Relaxed structures from a DFT study of interstitial H near the interface of amorphous La2O3 on amorphous SiO2

They can include metastable forms and reference structures, such as a clean host or a free molecule. Learned potentials proposed many of the starting structures, and made any amorphous part.

A periodic cell (HLa36O124Si35, charge +1), relaxed in HSE06:
196
Lattice="11 0 0 0 11 0 0 0 26.0342" pbc="T T T"
Si 1.437 3.82 0.046
La 4.809 10.474 0.022
O 4.601 5.784 0.073
O 0.869 8.088 0.345
O 5.648 8.151 0.267
La 1.3 0.815 0.478
O 7.34 10.876 0.562
La 8.643 2.964 0.78
La 10.481 6.094 0.802
O 9.912 0.433 0.851
O 2.731 3.216 0.863
O 0.087 3.438 0.854
O 2.964 10.4 1.114
La 2.857 7.069 1.402
O 6.141 3.322 1.524
H 10.165 8.753 1.533
O 8.829 4.982 2.19
O 9.656 8.482 2.311
La 7.095 9.106 2.461
O 5.338 10.606 2.463
O 1.018 6.055 2.569
La 6.475 5.376 2.753
O 1.258 0.922 2.902
O 8.578 2.086 2.87
O 4.119 5.741 2.935
La 10.036 0.123 3.345
La 6.302 1.618 3.423
La 2.706 3.871 3.354
O 2.742 8.294 3.41
La 3.072 10.636 3.505
O 6.397 7.539 3.977
O 4.053 2.237 4.088
La 0.311 7.544 4.204
La 9.567 3.928 4.268
O 7.931 10.203 4.31
O 6.947 4.167 4.536
O 0.343 9.773 4.823
O 0.981 3.682 4.902
La 4.031 7.131 4.968
O 10.093 1.679 5.087
O 3.566 4.928 5.611
O 10.005 5.855 5.6
O 6.416 1.54 5.701
La 1.219 1.57 5.852
O 1.802 7.346 6.038
O 2.95 10.77 5.995
La 7.371 8.583 6.084
La 5.354 3.534 6.199
La 8.468 1.041 6.564
La 1.437 5.141 6.797
O 5.212 8.225 6.832
La 1.313 9.444 7.035
O 8.718 3.15 7.58
O 7.311 10.327 7.621
O 10.57 0.017 7.657
La 4.822 10.549 7.744
O 1.43 2.811 7.775
La 8.791 5.639 7.772
O 8.754 7.923 7.822
O 6.269 4.981 8.056
O 4.995 2.067 8.269
O 10.904 5.302 8.618
O 2.771 9.906 8.68
O 2.902 5.437 8.84
La 4.824 6.821 9.073
La 9.289 9.77 9.173
La 10.521 2.942 9.279
La 6.991 3.001 9.271
La 3.144 2.973 9.396
O 5.161 9.17 9.805
O 8.858 1.392 10.001
O 8.579 4.535 10.137
La 1.177 6.142 10.464
O 0.043 8.531 10.498
O 1.153 3.73 10.753
O 2.632 1.256 10.915
La 2.874 9.861 10.904
O 6.129 6.6 11.1
O 3.202 7.298 11.125
O 8.47 9.842 11.408
O 4.157 3.827 11.521
O 6.508 2.426 11.561
La 6.366 8.87 11.697
La 8.021 5.37 12.133
La 8.514 1.166 12.202
Si 5.373 3.194 12.409
O 4.85 10.561 12.434
La 1.995 2.624 12.589
O 10.675 6.282 12.648
La 10.261 8.763 12.649
La 4.246 6.117 12.794
O 0.017 1.494 12.992
O 1.545 9.7 13.055
O 8.83 3.386 13.223
O 5.994 4.468 13.174
O 1.956 5.085 13.212
O 4.602 2.106 13.389
O 8.177 7.605 13.353
Si 4.732 0.5 13.717
Si 0.575 5.642 13.839
O 5.682 7.709 13.873
O 9.501 10.72 13.965
Si 10.594 0.808 14.411
O 3.317 0.218 14.461
Si 2.037 10.205 14.494
O 6.081 0.353 14.636
Si 7.126 7.752 14.591
Si 9.448 3.505 14.7
O 10.752 4.494 14.654
O 0.942 6.838 14.931
O 0.858 0.109 15.185
O 9.931 2.054 15.269
O 3.519 6.37 15.43
O 2.493 8.906 15.365
O 7.346 9.16 15.376
O 8.28 4.116 15.664
O 7.415 6.597 15.695
Si 2.219 7.374 15.759
Si 6.684 10.521 15.903
O 5.646 4.776 16.183
Si 7.245 5.146 16.361
Si 4.229 5.417 16.602
O 7.779 0.388 16.723
O 3.113 4.294 16.947
O 5.429 10.211 16.875
O 2.082 7.337 17.372
O 0.968 2.868 17.735
O 4.465 6.395 17.867
O 7.618 5.159 17.95
Si 8.272 1.143 18.059
O 9.882 1.322 18.133
O 7.567 2.591 18.198
Si 2.375 3.527 18.167
Si 3.326 7.417 18.423
Si 5.179 9.867 18.425
O 3.913 8.894 18.546
O 3.404 2.376 18.628
Si 10.754 2.535 18.76
O 9.77 3.819 18.917
Si 8.151 3.944 18.88
O 6.53 9.162 19.019
O 4.83 0.224 19.235
O 7.851 0.35 19.395
O 1.957 4.537 19.372
Si 3.759 1.293 19.767
O 2.865 6.922 19.864
Si 7.58 9.901 20.011
O 2.424 0.516 20.247
O 0.374 2.158 20.221
O 9.022 9.197 20.263
O 7.631 4.085 20.403
Si 2.486 5.513 20.54
O 4.389 2.137 21.002
Si 1.103 0.98 21.07
O 3.79 4.778 21.131
O 0.314 8.199 21.222
O 0.036 10.786 21.17
Si 10.241 9.4 21.331
O 6.757 10.058 21.388
O 1.462 5.922 21.738
Si 4.384 3.492 21.873
Si 7.439 3.854 21.978
Si 1.32 7.468 22.257
O 2.841 8.088 22.273
O 5.863 3.859 22.351
O 1.652 1.482 22.515
O 8.016 2.42 22.505
O 8.088 5.078 22.792
O 9.547 9.402 22.782
Si 6.294 10.047 22.898
O 3.535 3.24 23.237
O 4.742 9.668 23.185
O 6.417 0.52 23.548
Si 3.837 8.345 23.495
O 7.165 8.975 23.733
Si 2.479 2.09 23.769
O 0.804 7.724 23.765
Si 7.538 1.669 23.868
O 4.86 7.159 23.859
Si 8.749 8.699 23.969
O 9.029 7.129 24.096
Si 8.288 5.69 24.27
O 8.79 0.922 24.602
O 1.384 2.871 24.703
O 3.364 1.208 24.792
O 0.907 10.272 24.819
O 6.909 2.687 24.921
O 2.994 8.633 24.867
O 6.879 6.011 25.032
Si 1.287 8.756 24.976
O 9.16 4.809 25.252
Si 5.522 6.855 25.332
O 9.13 9.357 25.391
La 4.861 3.523 25.729
O 1.56 5.387 25.857
Si 8.784 10.875 25.886

A periodic cell (HLa36O124Si35, net moment 1 μB), relaxed in HSE06:
196
Lattice="11 0 0 0 11 0 0 0 26.0342" pbc="T T T"
La 4.724 10.365 0.085
La 1.08 0.688 0.168
Si 1.284 3.802 0.165
O 5.609 8.049 0.16
O 0.909 8.075 0.299
O 7.195 10.819 0.604
O 9.775 0.332 0.835
La 8.569 2.964 0.795
O 0.085 2.999 0.897
La 10.15 6.431 0.933
O 2.703 3.563 0.965
O 2.815 10.549 1.061
La 2.661 6.704 1.318
O 6.201 3.267 1.419
O 8.715 4.912 2.212
La 7.097 8.793 2.415
O 5.186 10.335 2.459
O 0.709 5.91 2.632
O 9.42 8.253 2.576
O 8.434 1.993 2.902
O 4.173 5.798 2.887
H 1.575 1.467 2.997
La 6.456 5.027 3.118
O 2.518 8.034 3.295
La 9.863 10.954 3.272
La 6.299 1.315 3.392
La 2.867 10.273 3.411
La 2.904 3.934 3.523
O 2.329 1.598 3.626
O 5.059 3.236 3.972
O 6.366 7.43 4.067
La 9.792 3.981 4.172
La 0.234 7.543 4.169
O 7.804 10.222 4.217
O 0.558 9.94 4.609
O 10.159 1.64 4.948
La 4.028 7.157 4.944
O 1.103 3.678 5.025
O 7.534 4.476 5.118
O 10.244 5.811 5.614
O 6.337 1.422 5.701
O 3.687 5.016 5.696
La 1.203 1.533 5.882
O 3.113 10.675 5.892
La 7.327 8.567 6.047
O 1.84 7.395 6.065
La 5.597 3.593 6.25
La 8.482 1.065 6.466
La 1.468 5.173 6.829
O 5.211 8.21 6.846
La 1.417 9.47 6.966
La 8.774 5.533 7.519
O 10.527 10.902 7.509
O 7.376 10.345 7.59
O 8.688 3.045 7.655
O 8.708 7.84 7.723
La 4.87 10.626 7.657
O 1.428 2.788 7.83
O 6.329 5.012 8.157
O 5.035 2.074 8.279
O 10.87 5.284 8.596
O 2.783 10.09 8.629
O 2.923 5.447 8.874
La 4.874 6.815 9.037
La 9.279 9.708 9.078
La 7.019 2.975 9.343
La 10.524 2.985 9.331
La 3.16 2.971 9.386
O 5.164 9.179 9.79
O 8.914 1.355 10.034
O 8.617 4.451 10.216
La 1.186 6.159 10.43
O 0.074 8.496 10.446
O 1.19 3.751 10.771
O 2.665 1.269 10.938
La 2.923 9.882 10.852
O 6.146 6.602 11.112
O 3.215 7.324 11.117
O 8.498 9.796 11.358
O 4.204 3.811 11.525
O 6.522 2.358 11.614
La 6.382 8.869 11.671
La 8.056 5.363 12.139
La 8.551 1.131 12.194
Si 5.4 3.173 12.433
O 4.865 10.566 12.414
La 2.023 2.631 12.591
O 10.691 6.267 12.638
La 10.288 8.751 12.591
La 4.276 6.115 12.743
O 0.055 1.469 12.995
O 1.571 9.688 13.021
O 8.858 3.357 13.222
O 6.03 4.452 13.181
O 1.991 5.088 13.204
O 8.208 7.617 13.348
O 4.606 2.103 13.419
Si 4.744 0.49 13.704
Si 0.601 5.626 13.818
O 5.704 7.705 13.865
O 9.534 10.686 13.954
Si 10.627 0.775 14.403
O 3.338 0.19 14.457
Si 2.062 10.174 14.465
O 6.094 0.326 14.617
O 10.796 4.461 14.632
Si 7.149 7.745 14.576
Si 9.488 3.475 14.689
O 0.956 6.813 14.921
O 0.883 0.062 15.18
O 9.968 2.025 15.266
O 2.533 8.867 15.322
O 3.545 6.327 15.407
O 7.357 9.138 15.392
O 8.332 4.103 15.663
O 7.442 6.577 15.671
Si 2.248 7.34 15.724
Si 6.705 10.513 15.888
O 5.689 4.745 16.173
Si 7.285 5.13 16.344
Si 4.262 5.374 16.571
O 7.815 0.398 16.663
O 3.161 4.23 16.91
O 5.468 10.235 16.893
O 2.103 7.308 17.337
O 1.004 2.806 17.705
O 4.482 6.35 17.841
O 7.659 5.161 17.937
Si 8.294 1.144 18.004
O 9.904 1.294 18.109
O 7.605 2.599 18.145
Si 2.407 3.477 18.129
Si 3.348 7.383 18.382
Si 5.191 9.849 18.426
O 3.936 8.859 18.496
O 3.417 2.326 18.627
Si 10.782 2.503 18.732
Si 8.2 3.936 18.849
O 9.819 3.804 18.862
O 6.529 9.144 19.046
O 4.808 0.177 19.263
O 7.831 0.357 19.323
O 1.973 4.508 19.306
Si 3.752 1.261 19.79
O 2.876 6.896 19.819
Si 7.577 9.936 20.001
O 0.367 2.127 20.206
O 2.416 0.505 20.297
O 9.017 9.244 20.268
O 7.709 4.046 20.383
Si 2.493 5.482 20.479
O 4.394 2.118 21.006
Si 1.091 0.984 21.109
O 3.798 4.757 21.073
O 0.239 8.165 21.218
O 0.039 10.777 21.251
Si 10.212 9.4 21.37
O 6.771 10.18 21.368
O 1.435 5.871 21.646
Si 4.404 3.494 21.846
Si 7.476 3.783 21.951
Si 1.271 7.399 22.201
O 2.758 8.083 22.179
O 5.894 3.862 22.273
O 7.987 2.312 22.448
O 1.618 1.561 22.536
O 8.171 4.942 22.816
O 9.486 9.362 22.803
Si 6.205 10.102 22.842
O 4.647 9.703 22.996
O 3.554 3.285 23.213
Si 3.79 8.371 23.365
O 6.285 0.549 23.55
O 4.842 7.206 23.692
O 0.798 7.549 23.733
O 7.055 9.014 23.673
Si 7.476 1.634 23.844
Si 2.482 2.173 23.777
Si 8.617 8.673 23.948
O 8.859 7.101 24.051
Si 8.204 5.625 24.28
O 8.668 0.801 24.586
O 0.787 10.12 24.597
O 1.42 2.947 24.743
O 3.333 1.246 24.78
O 2.971 8.642 24.757
O 6.927 2.726 24.852
O 6.712 5.87 24.898
Si 1.267 8.645 24.887
Si 5.4 6.799 25.188
O 9.069 4.885 25.376
O 8.957 9.264 25.413
La 4.844 3.505 25.751
O 4.349 5.763 25.824
Si 8.621 10.792 25.902
O 1.077 5.359 25.971

A periodic cell (HLa36O124Si35, charge -1), relaxed in HSE06:
196
Lattice="11 0 0 0 11 0 0 0 26.0342" pbc="T T T"
Si 1.362 3.914 0.03
La 4.898 10.434 0.189
O 5.722 8.022 0.343
O 0.987 8.166 0.331
La 1.421 0.887 0.49
O 7.481 10.794 0.692
O 10.043 0.419 0.828
La 8.733 3.046 0.798
O 2.701 3.378 0.827
O 0.115 3.299 0.851
La 10.373 6.44 0.912
H 4.805 1.506 1.107
O 2.971 10.315 1.149
La 2.866 7.031 1.358
O 6.329 3.478 1.54
O 8.88 4.976 2.248
O 9.569 8.2 2.534
O 1.003 6.099 2.577
La 7.312 8.993 2.555
O 5.399 10.418 2.587
La 6.541 5.417 2.793
O 1.358 0.992 2.945
O 8.585 2.025 2.87
O 4.155 5.728 2.934
La 6.245 1.599 3.186
La 10.114 0.086 3.273
La 2.696 3.897 3.283
O 2.741 8.238 3.405
La 3.093 10.515 3.493
O 4.135 2.397 4.12
O 6.406 7.527 4.098
La 0.251 7.572 4.162
La 9.562 3.901 4.269
O 8.116 10.117 4.476
O 7.036 4.244 4.61
O 0.53 9.859 4.755
O 0.995 3.697 4.854
O 10.171 1.634 5.035
La 4.033 7.108 4.963
O 6.421 1.485 5.536
O 3.566 4.944 5.638
La 1.302 1.561 5.699
O 10.03 5.803 5.665
O 3.058 10.751 6.004
La 5.347 3.443 6.063
O 1.8 7.352 6.082
La 7.378 8.495 6.126
La 8.436 0.934 6.367
La 1.42 5.139 6.74
O 5.21 8.147 6.909
La 1.339 9.46 6.986
O 8.723 3.049 7.546
O 7.325 10.311 7.63
O 1.476 2.753 7.703
La 8.792 5.567 7.749
La 4.824 10.508 7.724
O 10.549 10.955 7.657
O 8.722 7.848 7.902
O 6.274 4.93 8.104
O 5.013 2 8.213
O 10.905 5.22 8.602
O 2.776 9.87 8.67
O 2.908 5.392 8.853
La 4.849 6.752 9.016
La 9.271 9.769 9.147
La 10.553 2.826 9.156
La 7.009 2.921 9.192
La 3.168 2.942 9.314
O 5.155 9.13 9.828
O 8.927 1.327 10.019
O 8.583 4.46 10.118
La 1.177 6.068 10.418
O 0.078 8.502 10.518
O 1.161 3.66 10.698
O 2.666 1.206 10.859
La 2.876 9.79 10.873
O 6.138 6.556 11.106
O 3.192 7.251 11.141
O 8.475 9.811 11.421
O 6.523 2.366 11.52
O 4.175 3.778 11.485
La 6.373 8.828 11.678
La 8.032 5.317 12.075
La 8.547 1.141 12.181
Si 5.392 3.14 12.364
La 2.018 2.569 12.51
O 4.846 10.496 12.455
O 10.703 6.238 12.633
La 10.281 8.727 12.622
La 4.267 6.065 12.75
O 0.039 1.47 13.002
O 6.015 4.406 13.142
O 1.551 9.698 13.054
O 8.841 3.362 13.232
O 1.974 5.017 13.215
O 4.62 2.06 13.356
O 8.206 7.553 13.352
Si 4.737 0.462 13.712
Si 0.599 5.601 13.823
O 5.703 7.654 13.877
O 9.518 10.697 13.973
Si 10.609 0.786 14.414
O 3.325 0.208 14.474
Si 2.045 10.194 14.49
O 6.075 0.327 14.649
Si 7.151 7.714 14.578
Si 9.465 3.487 14.701
O 10.759 4.486 14.669
O 0.975 6.808 14.909
O 0.868 0.085 15.201
O 9.953 2.038 15.274
O 3.548 6.354 15.413
O 2.513 8.89 15.352
O 7.362 9.133 15.356
O 8.302 4.094 15.681
O 7.447 6.586 15.717
Si 2.246 7.355 15.735
Si 6.718 10.497 15.892
O 5.674 4.764 16.18
Si 7.273 5.131 16.368
Si 4.265 5.423 16.591
O 7.829 0.383 16.672
O 5.506 10.189 16.918
O 3.15 4.311 16.966
O 2.113 7.328 17.352
O 1.012 2.884 17.715
O 4.51 6.421 17.84
Si 8.318 1.134 18.009
O 7.626 5.141 17.964
O 9.925 1.324 18.085
O 7.603 2.576 18.177
Si 2.415 3.532 18.177
Si 3.356 7.421 18.404
O 3.934 8.902 18.542
Si 5.216 9.861 18.463
O 3.438 2.368 18.614
Si 10.787 2.539 18.723
O 9.803 3.822 18.867
Si 8.182 3.924 18.878
O 6.536 9.148 19.113
O 4.856 0.226 19.252
O 7.901 0.325 19.328
O 1.996 4.521 19.398
Si 3.792 1.307 19.778
O 2.891 6.917 19.835
Si 7.631 9.92 20.036
O 0.388 2.162 20.184
O 2.453 0.542 20.258
O 9.068 9.201 20.265
O 7.706 4.034 20.414
Si 2.531 5.522 20.551
O 4.433 2.17 20.986
Si 1.123 1.013 21.07
O 3.86 4.811 21.114
O 0.361 8.217 21.22
O 0.073 10.804 21.157
Si 10.286 9.414 21.342
O 6.877 10.194 21.425
O 1.504 5.94 21.738
Si 4.437 3.519 21.875
Si 7.509 3.801 21.999
O 5.928 3.854 22.331
Si 1.371 7.492 22.268
O 2.901 8.075 22.25
O 1.641 1.576 22.489
O 8.058 2.351 22.503
O 8.197 4.991 22.821
O 9.581 9.44 22.779
Si 6.324 10.12 22.911
O 4.779 9.691 23.052
O 3.564 3.285 23.21
Si 3.905 8.381 23.467
O 6.39 0.575 23.606
Si 2.463 2.182 23.762
O 0.855 7.795 23.759
O 7.196 9.063 23.756
Si 7.59 1.653 23.909
O 4.933 7.215 23.857
O 9.002 7.149 23.971
Si 8.774 8.726 23.959
Si 8.333 5.695 24.275
O 8.802 0.83 24.612
O 1.376 3.013 24.645
O 3.308 1.271 24.772
O 3.064 8.701 24.821
O 0.971 10.349 24.789
O 7.044 2.733 24.933
O 6.896 5.972 24.981
Si 1.366 8.841 24.968
O 9.24 4.943 25.325
Si 5.537 6.791 25.337
O 9.203 9.305 25.398
La 4.899 3.371 25.813
O 1.377 5.488 25.897
Si 8.882 10.826 25.933
O 4.553 5.717 26.012

A periodic cell (HLa36O124Si35, charge -1), relaxed in HSE06:
196
Lattice="11 0 0 0 11 0 0 0 26.0342" pbc="T T T"
Si 1.309 3.884 0.055
O 5.485 8.146 0.083
La 4.87 10.424 0.097
O 0.892 8.174 0.28
La 1.3 0.851 0.459
O 7.373 10.8 0.584
O 9.932 0.396 0.84
La 8.719 2.966 0.838
O 0.091 3.139 0.811
O 2.691 3.396 0.833
La 10.161 6.525 0.996
O 2.969 10.416 1.1
La 2.725 7.014 1.342
H 7.729 6.997 1.396
O 6.088 3.327 1.574
O 8.927 4.827 2.3
La 7.309 9.003 2.504
O 5.356 10.583 2.471
O 0.886 6.172 2.593
O 9.653 8.489 2.711
La 6.556 5.407 2.767
O 1.302 0.925 2.898
O 8.551 1.983 2.914
O 4.149 5.765 2.884
La 10.094 0.014 3.31
La 2.782 3.895 3.31
La 6.297 1.562 3.414
O 2.709 8.267 3.383
La 3.086 10.557 3.457
O 4.047 2.263 4.138
O 6.396 7.542 4.069
La 0.274 7.606 4.235
La 9.601 3.879 4.307
O 7.992 10.223 4.508
O 7.037 4.21 4.632
O 1.052 3.695 4.842
La 4.048 7.154 4.927
O 0.528 9.913 4.869
O 10.2 1.636 5.072
O 3.616 4.964 5.592
O 6.397 1.515 5.721
La 1.354 1.555 5.671
O 10.084 5.788 5.692
O 3.115 10.711 5.989
O 1.851 7.373 6.128
La 7.386 8.514 6.104
La 5.4 3.546 6.17
La 8.49 0.937 6.427
La 1.463 5.136 6.743
O 5.234 8.158 6.897
La 1.386 9.489 7.035
O 8.766 3.061 7.575
O 10.572 0.015 7.742
O 1.53 2.744 7.686
O 7.364 10.305 7.657
La 4.871 10.567 7.694
La 8.839 5.579 7.767
O 8.78 7.864 7.853
O 6.296 4.941 8.075
O 5.044 2.029 8.289
O 10.948 5.195 8.601
O 2.821 10.011 8.689
O 2.94 5.381 8.848
La 4.863 6.777 9.017
La 10.602 2.777 9.13
La 7.055 2.931 9.236
La 9.292 9.751 9.157
La 3.186 2.931 9.348
O 5.173 9.125 9.828
O 8.926 1.361 10.046
O 8.58 4.515 10.13
La 1.191 6.052 10.422
O 0.078 8.477 10.513
O 1.168 3.648 10.707
O 2.681 1.218 10.916
La 2.924 9.819 10.88
O 6.149 6.569 11.111
O 3.204 7.257 11.118
O 8.502 9.818 11.43
O 4.187 3.796 11.508
O 6.543 2.391 11.555
La 6.397 8.838 11.677
La 8.049 5.331 12.1
La 8.56 1.145 12.207
Si 5.404 3.162 12.391
O 4.877 10.523 12.439
La 2.018 2.585 12.539
O 10.685 6.232 12.639
La 10.3 8.727 12.626
La 4.278 6.085 12.741
O 0.043 1.47 13.016
O 1.571 9.697 13.055
O 8.854 3.365 13.249
O 6.021 4.43 13.169
O 1.974 5.043 13.194
O 4.629 2.077 13.377
O 8.211 7.577 13.362
Si 4.759 0.475 13.706
Si 0.598 5.605 13.819
O 5.706 7.683 13.875
O 9.538 10.689 13.997
Si 10.625 0.783 14.431
O 3.356 0.194 14.474
Si 2.068 10.192 14.491
O 6.11 0.337 14.627
Si 7.152 7.73 14.584
Si 9.483 3.486 14.716
O 10.785 4.477 14.674
O 0.975 6.816 14.899
O 0.898 0.091 15.205
O 9.968 2.036 15.291
O 3.55 6.342 15.406
O 2.528 8.883 15.353
O 7.364 9.138 15.383
O 8.323 4.106 15.694
O 7.44 6.587 15.707
Si 2.251 7.348 15.727
Si 6.723 10.514 15.889
O 5.682 4.754 16.191
Si 7.28 5.137 16.371
Si 4.265 5.408 16.585
O 7.828 0.401 16.675
O 5.486 10.234 16.893
O 3.146 4.293 16.953
O 2.106 7.308 17.342
O 0.999 2.861 17.73
O 4.505 6.408 17.834
Si 8.297 1.16 18.015
O 7.642 5.17 17.967
O 9.906 1.321 18.127
O 7.603 2.613 18.16
Si 2.398 3.534 18.171
Si 3.353 7.416 18.386
Si 5.188 9.877 18.429
O 3.917 8.903 18.492
O 3.42 2.382 18.638
Si 10.78 2.534 18.753
O 9.808 3.828 18.885
Si 8.188 3.948 18.881
O 6.51 9.166 19.073
O 4.818 0.224 19.241
O 7.823 0.375 19.33
O 1.964 4.55 19.363
Si 3.765 1.303 19.786
O 2.902 6.925 19.827
Si 7.578 9.954 20.012
O 0.378 2.16 20.218
O 9.024 9.26 20.225
O 2.428 0.535 20.266
O 7.707 4.051 20.415
Si 2.508 5.531 20.526
O 4.42 2.153 20.999
Si 1.11 1.002 21.1
O 3.817 4.79 21.091
O 0.258 8.197 21.157
O 0.05 10.8 21.205
Si 10.223 9.422 21.325
O 6.814 10.197 21.4
O 1.477 5.959 21.705
Si 4.42 3.519 21.861
Si 7.49 3.807 21.995
Si 1.288 7.512 22.207
O 2.772 8.196 22.16
O 5.905 3.886 22.306
O 1.663 1.55 22.516
O 7.998 2.342 22.496
O 9.499 9.391 22.753
O 8.198 4.959 22.851
Si 6.265 10.115 22.885
O 4.708 9.725 23.023
O 3.565 3.291 23.211
Si 3.787 8.431 23.38
O 6.352 0.557 23.603
O 4.765 7.197 23.685
O 0.769 7.784 23.704
O 7.118 9.031 23.715
Si 2.475 2.188 23.781
Si 7.533 1.654 23.906
Si 8.692 8.697 23.946
O 8.908 7.123 24.026
Si 8.212 5.678 24.309
O 8.773 0.854 24.59
O 1.384 3.026 24.64
O 2.96 8.734 24.745
O 0.868 10.349 24.736
O 3.34 1.313 24.818
O 6.692 5.937 24.832
O 6.963 2.712 24.942
Si 1.266 8.837 24.911
Si 5.377 6.839 25.178
O 9.046 4.948 25.433
O 9.136 9.308 25.367
La 4.858 3.532 25.755
O 4.399 5.783 25.903
Si 8.806 10.824 25.892
O 1.215 5.455 25.971
